## Ga2AsTe in #164, carriers: electrons, level: amset-hse06, length: 16, thickness: 5, oxide: 1, gates: 2, supply: 0.7, off: -8
HSE06 hybrid DFT results
electron drift mobility along the source–drain axis: 550 cm² V⁻¹ s⁻¹
polar optical phonon scattering rate of channel electrons: 12.6 per ps